First-principles data

According to r²SCAN+D3(BJ), RbNaTeCl6 [P312] ([1-100] axis strained uniaxially by -3.6%) has an energy difference ΔE with respect to the unstrained lattice of 1.064 meV/atom and a uniaxial tensile stress (negative in compression) of -0.294 GPa.
At the DFT-r2SCAN level, Na2YAgI2Br4 [P1] shows a heat of formation of -1.67 eV per atom.